Calculated properties

Within r2SCAN meta-GGA, the (0001) surface of Ti3AlC2 [P63/mmc] (ending in Ti over C) is found to have an E_vac − EF of 4.71 eV. Within r2SCAN meta-GGA, the (001) surface of Mg4NiPt3 [I4/mmm] (ending in half a plane of NiPt over 2 Mg) is found to have an E_vac − EF of 4.02 eV. The (0001) surface of Ba5As3 [P63/mcm] (ending in half a plane of Ba over Ba3As3) was studied in r²SCAN+rVV10, where its E_vac − EF equals 1.58 eV. Within r2SCAN meta-GGA, the (110) surface of Mn3AlC [Pm-3m] (ending in 2 Mn over MnAlC) is found to have an E_vac − EF of 3.77 eV. Within r2SCAN meta-GGA, the (0001) surface plane of TiCrAs₂ [P3̄m1] (top layer a half layer of Cr, then As) is found to have an E_vac − EF of 3.68 eV. Within r2SCAN meta-GGA, the (111) surface of Co2MnGe [Fm-3m] (ending in Mn over Co) is found to have an E_vac − EF of 4.09 eV. Within r2SCAN meta-GGA, the (12̄3) surface plane of ordered Ge₀.₁₈₇₅Si₀.₈₁₂₅ [P1] (top layer Ge₂Si₆, then GeSi₇) is found to have an E_vac − EF of 4.84 eV. Within r2SCAN meta-GGA, the (100) surface plane of MgFeIr₄Ga₂ [P4/mmm] (top layer FeIr₂Ga, then MgIr₂Ga) is found to have an E_vac − EF of 5.06 eV. The (111) surface of ZrB12 [Fm-3m] (ending in 6 B over 3 B) was studied in r2SCAN meta-GGA, where its E_vac − EF equals 6.20 eV. The (001) surface of W3Mo [P4/mmm] (ending in WMo over 2 W) was studied in r2SCAN meta-GGA, where its E_vac − EF equals 3.95 eV. Within r2SCAN meta-GGA, the (110) surface plane of Cu₂InO₄ [I4₁/a] (top layer O, then In) is found to have an E_vac − EF of 6.04 eV. The (100) surface of MgNbRu2 [P4/mmm] (ending in half a plane of Ru over MgNb) was studied in r2SCAN meta-GGA, where its E_vac − EF equals 3.80 eV. The (111) surface plane of Ba₂Pd₅In₄ [Fmmm] (top layer Pd, then Ba) was studied in r2SCAN meta-GGA, where its E_vac − EF equals 3.14 eV. Within r2SCAN meta-GGA, the (001) surface plane of Sc₆Zr₂O [C2/m] (top layer ScZr, then ScZr) is found to have an E_vac − EF of 3.76 eV. Within r2SCAN meta-GGA, the (103) surface plane of La₄Sn₂O [I4/mmm] (top layer La, then La and Sn) is found to have an E_vac − EF of 2.40 eV. The (001) surface plane of Li₂Sr₃ [P4₂/mnm] (top layer a half layer of Li, then Sr) was studied in r2SCAN meta-GGA, where its E_vac − EF equals 2.68 eV. The (131) surface of Sc6Se2S3 [C2/m] (ending in Sc6Se2S3 over Sc6Se2S3) was studied in r2SCAN meta-GGA, where its E_vac − EF equals 2.91 eV. The (010) surface plane of NiRu₃Al₄ [Pmmm] (top layer NiRuAl₂, then Ru₂Al₂) was studied in r2SCAN meta-GGA, where its E_vac − EF equals 4.75 eV. Within r2SCAN meta-GGA, the (112̄0) surface plane of Zr₆MnSe₂ [P6̄2m] (top layer Zr, then 2 Zr) is found to have an E_vac − EF of 3.47 eV. Within r2SCAN meta-GGA, the (011) surface plane of W₂RhIr₅ [Amm2] (top layer RhIr, then WIr) is found to have an E_vac − EF of 5.01 eV. Within r2SCAN meta-GGA, the (112̄) surface plane of Hf₄AlSi₄ [C2/m] (top layer Al, then Si) is found to have an E_vac − EF of 4.25 eV. Within r2SCAN meta-GGA, the (010) surface plane of Fe₃Pd₂Pt [Cmmm] (top layer FePd, then FePt) is found to have an E_vac − EF of 4.50 eV. Within r2SCAN meta-GGA, the (101̄1) surface plane of IrO₃ (iridium(VI) oxide) [P6₃22] (top layer O, then O and Ir) is found to have an E_vac − EF of 6.53 eV. Within r2SCAN meta-GGA, the (100) surface plane of MgZrZnIn [Pmmm] (top layer MgZr, then ZnIn) is found to have an E_vac − EF of 4.06 eV. Within r2SCAN meta-GGA, the (001) surface plane of SrMg₂InGe [I4mm] (top layer Sr, then Ge) is found to have an E_vac − EF of 2.03 eV. The (110) surface plane of Ba₃Bi₄O₁₂ [Im3̄m] (top layer BaBi₂O₂, then 4 O) was studied in r2SCAN meta-GGA, where its E_vac − EF equals 3.59 eV. Within r2SCAN meta-GGA, the (101) surface plane of HfAl₂Ge [I4/mmm] (top layer a half layer of Ge, then Al) is found to have an E_vac − EF of 4.26 eV. Within r2SCAN meta-GGA, the (10-10) surface of Mg15Si [P-6m2] (ending in Mg3Si over 4 Mg) is found to have an E_vac − EF of 3.72 eV. Within r2SCAN meta-GGA, the (210) surface plane of SrZn₁₁ [I4₁/amd] (top layer Zn, then Zn and 3 Zn) is found to have an E_vac − EF of 3.96 eV. The (001) surface of Mg5Zn2 [C2/c] (ending in Mg over Zn) was studied in r2SCAN meta-GGA, where its E_vac − EF equals 3.84 eV. The (101) surface plane of Sc₂Mg₂AgAu₂Zn [P4̄m2] (top layer a half layer of AgZn, then 2 Mg) was studied in r2SCAN meta-GGA, where its E_vac − EF equals 3.50 eV. Within r²SCAN+rVV10, the (211) surface plane of La₄SiAs₂ [I4̄2d] (top layer 2 La, then 2 As) is found to have an E_vac − EF of 1.92 eV.